First-principles data

| Formula | Space group | Method | Remark | Result |
|---|---|---|---|---|
| Fe2Co3Al | C2/m | r2SCAN | doubtful: it includes the strain energy of another functional's geometry | formation energy per atom -0.2 eV per atom |
| Pd3Cu7 | #12 | r²SCAN+D3(BJ) | - | calculated band gap 0.0 eV |